Compound & Space group & Method & Volume [A^3/atom] \\
\hline
tetragonal Mg$_5$NiIn & #123 & r²SCAN & 20.3 \\